- Th2AuGe3 (Imm2): r²SCAN+rVV10 cell volume per atom 23 Å³/atom
- TlBi2CuS4 (Cm): DFT-r2SCAN mass per unit volume 6.72 g/cm^3, ΔE vs. competing phases 21 meV per atom, atomization energy per atom 3.20 eV/atom
- LaPd2Ga3 (P6/mmm): DFT-r2SCAN heat of formation -0.8 eV/atom
- (10-11) hR24-tungsten triboride surface: DFT-r2SCAN workfunction 6.0 eV
- Heusler LuPt2In: DFT-r2SCAN cell volume per atom 19 Å³/atom
- Y5Ni2In (I4/mcm), interstitial H: DFT-r2SCAN interstitial hydrogen binding energy 1.17 eV, ΔV on adding one H atom -0.1 Å^3, ΔM_tot of the cell on adding one H atom -0.50 Bohr magnetons
- Y2O2Te (yttrium oxytelluride) (P-3m1): DFT-HSE06 calculated band-gap energy 1.5 eV
- Na2BaCaAs2 (P4/nmm): r²SCAN+rVV10 cell volume per atom 27 Å³/atom
- SrNb2CN2 (P-3m1): DFT-PBE heat of formation -0.8 eV/atom
- (001) Ru2Ir4P3 surface (I-4m2): RPBE DFT-RPBE adsorption energy E_ads of N -0.30 eV, DFT-RPBE adsorption energy E_ads of O 0.46 eV, nitrogen adsorption energy minus oxygen adsorption energy calculated with the RPBE functional -0.76 eV
- Bi2Hg5Si4F36 (P-3): DFT-r2SCAN mass per unit volume 5.89 g/cm^3, ΔE vs. competing phases 2 meV per atom, atomization energy per atom 3.69 eV/atom
- Sr2PdO3 (Immm): DFT-HSE06 calculated band-gap energy 2.0 eV